{"formula": "HfZrO4", "sg": "Pc", "case": "Al on Hf's site next to a vacancy of O, polar orthorhombic phase, Hf and Zr in alternate (001) planes, charge 0, spin 1/2, on the O site with 2 Hf and 2 Zr at a mean 2.19 Å, about C1 symmetry, nucleus: O with 2 Zr at 2.04 to 2.12 Å and 1 Hf at 2.14 Å, 5.13 Å from the atom with the most spin", "xc": "PBEsol on HSE06 geometries", "isotropic ¹⁷O hyperfine coupling a [MHz]": -8.74, "axial ¹⁷O hyperfine coupling b (A∥ = a + 2b) [MHz]": -1.83, "quadrupole coupling eQVzz/h of ¹⁷O [MHz]": 1.70, "net spin on the atom (in its Voronoi cell) [electrons]": 0.014}
{"formula": "InGaZnO4 (amorphous, bare surface)", "case": "Ga atom (bonded to 3 Cl, and to 2 O of the surface) of intact adsorbed GaCl3, coverage 0.86 per nm²", "xc": "r²SCAN ΔSCF on r²SCAN+rVV10 geometries", "remark": "its lab check passed, but had no case like this; one small patch, and a learned potential made the glass; partly dissociated, with a bond stretched by over 18%", "core-level Ga 2p3/2 binding-energy shift (relative to the substrate's own line) [eV]": 1.01, "initial-state part of the Ga 2p3/2 shift (relative to the substrate's own line) [eV]": 0.85, "final-state (screening) part of the Ga 2p3/2 shift (relative to the substrate's own line) [eV]": 0.16}